Computed values

ScPdNiIn [No. 216] was studied in optPBE-vdW, where its E_f equals -0.61 eV atom⁻¹.

CdHg₃SeTe₃ [No. 38] was studied in PBEsol+D3(BJ), where its E_f equals -0.13 eV atom⁻¹.

Within RPA@r2SCAN, RbNaS [No. 187] is found to have an E_f of -1.25 eV atom⁻¹.

Within PET-OMat-S (machine-learned potential), Y3TeS2 [P-3m1] is found to have an E_f of -1.78 eV atom⁻¹.

Within HSE06+D3(BJ), Y₂In₂Se₅S [No. 8] is found to have an E_f of -1.40 eV atom⁻¹.

Within DFT-HSE06, Mo₄Si₂CN [No. 164] is found to have an E_f of -0.07 eV atom⁻¹.

Within SG4, Ca₂RhZn₃ [No. 166] is found to have an E_f of -0.35 eV atom⁻¹.

Within DFT (LDA), Pt₃Ag [No. 123] is found to have an E_f of 0.04 eV atom⁻¹.